Computed values

1. silicon, nearest-neighbor Nᵢ–Bi_Si pair, charge +1, spin 1/2, about Cs symmetry, nucleus: Si with 4 Si at 2.36 Å, 9.56 Å from the atom with the most spin: r²SCAN on HSE06 geometries (remark: sensitive to the k-mesh) Voronoi spin population of the atom 0.019 electrons
2. 4H-silicon carbide, nearest-neighbor Ge_Si–F_C pair, 4H polytype, charge 0, spin 1/2, on the hexagonal site of Si and the quasi-cubic site of C, about C1 symmetry, nucleus: Si with 4 C at 1.89 to 1.90 Å, 2.66 Å from the atom with the most spin: hybrid DFT (HSE06) Voronoi spin population of the atom 0.067 electrons, Ns↑ − Ns↓ in the atom's PAW sphere 0.002 electrons, p-orbital spin population in the atom's PAW sphere 0.003 electrons, integrated d spin density inside the atomic PAW sphere 0.017 electrons